{"formula": "bare m-HfO2(-111) surface", "case": "C atom (in C12H10Co2O6; bonded to O and Co; one of 4 alike) of reacted dicobalt hexacarbonyl tert-butylacetylene (rearranged), adsorbed at a surface density of 0.76 × 10¹⁴ per cm²", "xc": "PBEsol ΔSCF on r²SCAN+rVV10 geometries", "remark": "not checked against measurements; other products may be lower; less sure, as electrons probably drifted into a level that the hole pulls down", "core-level C 1s binding-energy shift (relative to C bonded to O and Co in gaseous CCTBA, a mean over 6 such atoms) [eV]": -0.11}
{"formula": "silylated SiO2 (α-cristobalite, (101) face) with 2.4 –OSi(CH₃)₃ and 2.4 residual OH per nm²", "case": "C atom (in a molecule with no bond to the surface; bonded to 3 H and C) of intact adsorbed BuNH2, adsorbed at a surface density of 0.61 × 10¹⁴ per cm²", "xc": "r²SCAN ΔSCF on r²SCAN+rVV10 geometries", "remark": "not checked against measurements; one of several forms of this termination", "core-level C 1s binding-energy shift (relative to C bonded to 3 H and C in gaseous BuNH2) [eV]": -0.49, "initial-state part of the C 1s shift (relative to C bonded to 3 H and C in gaseous BuNH2) [eV]": 0.15, "final-state (screening) part of the C 1s shift (relative to C bonded to 3 H and C in gaseous BuNH2) [eV]": -0.64}